Calculated properties

Calculations on a neutral V_{S} center (site 1 of 3) in BaMgSiS₄ (P2₁/m, No. 11) (28-atom cell, from the pure elements) with hybrid DFT (HSE06) yield a defect formation energy of 2.33 eV.
Calculations on a neutral As interstitial in RuPdAs (F-43m) (48-atom cell, from the pure elements) with MS0 (remark: doubtful: it includes the strain energy of another functional's geometry) yield a defect formation energy of 0.94 eV.
Calculations on a neutral O vacancy (next to 1 Ti and 1 Zr) in Pb3Zr2TiO9 (P3m1) (30-atom cell, from the pure elements) with SevenNet-0+D3(BJ) (machine-learned potential) yield a defect formation energy of 4.75 eV.
Calculations on a neutral V_{K} center in K₂Y₄Cu₄Se₉ (C2/m, No. 12) (38-atom cell, from the pure elements) with PET-MAD-S 1.6 (machine-learned potential) yield a defect formation energy of 2.85 eV.